Calculated properties

r2SCAN predicts that GaSc2S4 (space group Fd-3m) has an average Bader volume of Sc of 10.3 Å^3, an average Bader volume of Ga of 13.7 Å^3 and an average Bader volume of S of 27.3 Å^3. r2SCAN predicts that YSbO4 (space group I41/a) has an average Bader volume of Y of 11.8 Å^3, an average Bader volume of Sb of 10.3 Å^3 and an average Bader volume of O of 13.3 Å^3. r2SCAN predicts that Ru2LaAs2 (space group I4/mmm) has an average Bader volume of La of 22.0 Å^3, an average Bader volume of Ru of 17.7 Å^3 and an average Bader volume of As of 19.0 Å^3. r2SCAN+U+rVV10 gives MnNa3K3I8 (space group R-3m) an average Bader volume of K of 22.5 Å^3, an average Bader volume of Na of 10.3 Å^3, an average Bader volume of Mn of 14.3 Å^3 and an average Bader volume of I of 55.3 Å^3.